Simulation summary

At the ωB97X-D3(BJ) level, gaseous TaCl4(OAc)⁺ (doublet, cation of: (acetato)tetrachlorotantalum) shows a zero-point energy E_ZP of 1.555 eV.
At the rev-vdW-DF2 level, a single Pt atom adsorbed on the bare (001) surface of W₂N in the tetragonal β-Mo₂N structure (remark: the same calculation in r2SCAN+rVV10 missed its lab check on metal adatoms; the surface is metastable, as it has a lower form) shows a ΔE_ads from the free atom (negative = exothermic) of -6.485 eV.